{"compound": "(101) face of α-cristobalite SiO2 carrying 4.9 NH2 per nm²", "system": "etch step (*O)3Si(NH2) + H2O(g) → (*O)2Si(NH2)(OH) + *OH (H2O breaking the Si-O back bond), 1.63 nm² cell", "method": "HSE06-D3(BJ)//r2SCAN+rVV10 with a ωB97M-V cluster correction", "remark": "not checked against measurements; the surface is metastable, as it has a lower form", "energy of adsorption before reaction (negative = favourable) [eV]": -0.48, "energy of the product state with respect to the non-interacting reactants [eV]": -0.02}